Simulation summary

| Crystal | Space group | Method | Free-carrier plasma energy without interband screening [eV] | Lowest bare plasma energy over all polarisations [eV] | Lowest plasmon frequency [eV] | Plasmonic figure of merit −ε′/ε″ at 633 nm | Solar-weighted absorptance of an optically thick sample [%] | Luminous transmittance T_lum for a 10 nm thin film [%] |
|---|---|---|---|---|---|---|---|---|
| BiIn6Mg2 | C2/m | DFT-r2SCAN | 6.78 | 5.64 | 11.38 | 1.8 | 13 | 13 |